Formula & Symmetry & Case & Theory & Remark & Result \\
\hline
YTa2Ni2 & I4/mmm & - & N12 & - & DOS within ~0.2 eV of E_F 1.435 states/eV per atom \\
Ni4NbV3 & I4/mmm & - & r2SCAN & - & DOS within ~0.2 eV of E_F 0.923 states/eV per atom \\
N1 Ti1 & No. 160 & - & SCAN & - & DOS within ~0.2 eV of E_F 0.172 states/eV per atom; ⟨v_F⟩ 2.751 10⁵ m/s; E − E_rocksalt 96.94 meV per atom \\
Al2 Cu1 Mg1 Pt2 Zr3 & No. 38 & - & LDA & - & DOS within ~0.2 eV of E_F 0.412 states/eV per atom \\
Ba2 Ge1 Sn1 & No. 38 & - & r2SCAN & - & DOS within ~0.2 eV of E_F 0.303 states/eV per atom; ⟨v_F⟩ 3.121 10⁵ m/s; ħω_p (directional average) 1.634 eV; (ρλ)_avg over directions 85.21 10⁻¹⁶ Ω m² \\
Co1 Cs1 S2 & No. 71 & - & PBEsol & - & DOS within ~0.2 eV of E_F 0.673 states/eV per atom; spin polarization around the Fermi energy -33.60 %; G_Hill 8.50 GPa; E_Hill 22.75 GPa; largest on-site spin moment 0.455 Bohr magnetons; Poisson's ratio (Voigt–Reuss–Hill average) 0.338 \\
Al1 Bi2 Ga3 P2 & No. 160 & - & PBEsol & - & DOS within ~0.2 eV of E_F 0.094 states/eV per atom; G_Hill 26.20 GPa; E_Hill 67.90 GPa; single-crystal elastic constant C11 91.41 GPa; single-crystal elastic constant C12 39.70 GPa; single-crystal elastic constant C13 32.21 GPa \\
Ge1 Si2 Sn1 & No. 156 & P = 0.5 GPa & OFR2 & - & DOS within ~0.2 eV of E_F 0.098 states/eV per atom \\
Ba1 In2 Mg2 Na1 & No. 164 & using the BaCaMg2In2 cell parameters & LDA & - & DOS within ~0.2 eV of E_F 0.669 states/eV per atom \\
Ba1 In2 Sb1 & No. 99 & - & HISS & - & DOS within ~0.2 eV of E_F 0.240 states/eV per atom; ⟨v_F⟩ 6.376 10⁵ m/s \\
Hf1 Te6 Ti1 Zr1 & No. 149 & - & rVV10 & - & DOS within ~0.2 eV of E_F 0.427 states/eV per atom; G_Hill 19.16 GPa; E_Hill 47.66 GPa; single-crystal elastic constant C11 71.55 GPa; single-crystal elastic constant C12 17.58 GPa; single-crystal elastic constant C13 15.79 GPa \\
Au2 Ca1 Mg1 & No. 123 & +3.6% shear deformation between [100] and [001] & WC & - & DOS within ~0.2 eV of E_F 0.397 states/eV per atom; ⟨v_F⟩ 8.228 10⁵ m/s \\
In1 Ni1 & No. 191 & using the CuIn cell parameters & HSEsol & - & DOS within ~0.2 eV of E_F 0.356 states/eV per atom; spin polarization around the Fermi energy 12.65 %; largest on-site spin moment 0.080 Bohr magnetons \\
C54 TiSi2 & No. 70 & uniaxial [100] strain of +1.2% & PBEsol & - & DOS within ~0.2 eV of E_F 0.364 states/eV per atom; strain energy per atom 1.951 meV per atom; tension-positive uniaxial stress 3.580 GPa \\
Ni5 Sb1 Te2 & No. 139 & P = 8 GPa & r2SCAN+rVV10 & - & DOS within ~0.2 eV of E_F 0.653 states/eV per atom \\
Au2 Cu1 Pd5 & No. 139 & - & r2SCAN+SOC & doubtful & DOS within ~0.2 eV of E_F 0.826 states/eV per atom \\
As2 Bi1 Sb1 & No. 160 & ε = +1% along [1-100], all other strain components zero & HSEsol & - & DOS within ~0.2 eV of E_F 0.094 states/eV per atom \\
Mo1 S4 Sn1 & No. 8 & +1.5% (100) biaxial strain & LDA & - & DOS within ~0.2 eV of E_F 0.371 states/eV per atom; strain energy per atom 4.003 meV per atom; mean in-plane stress σ_∥ (positive = tensile) 2.161 GPa \\
C1 Ga1 Hf1 Nb1 & No. 186 & using the HfNbCSn cell parameters & HISS & - & DOS within ~0.2 eV of E_F 0.246 states/eV per atom \\
Si3 Ti2 V1 & No. 38 & - & PBEsol & - & DOS within ~0.2 eV of E_F 0.646 states/eV per atom \\
AgAuS2 & C2/m & +2% uniaxial strain along [100] & rVV10 & - & DOS within ~0.2 eV of E_F 0.094 states/eV per atom; strain energy per atom 0.500 meV per atom; tension-positive uniaxial stress 0.392 GPa \\
TaTiNb4Si4 & P4/m & -0.5% biaxial strain in the (001) plane & HSE03 & - & DOS within ~0.2 eV of E_F 0.431 states/eV per atom; strain energy per atom 0.949 meV per atom; mean in-plane stress σ_∥ (positive = tensile) -2.140 GPa \\
Pt3 Rh1 & No. 194 & - & OFR2 & - & DOS within ~0.2 eV of E_F 1.938 states/eV per atom \\
In1 La6 Sn3 & No. 25 & - & PBEsol & doubtful & DOS within ~0.2 eV of E_F 1.100 states/eV per atom \\